Q: What does AM05 give for Co₂CuSn intermetallic (space group Fm3̄m, cubic)?
A: The volume is 12.7 Å³ per atom.

Task: estimate the SevenNet-l3i5 (machine-learned potential) result for Na₂Ga₂GeSn (space group P6̄m2, hexagonal).
Answer: volume 22.3 Å³ per atom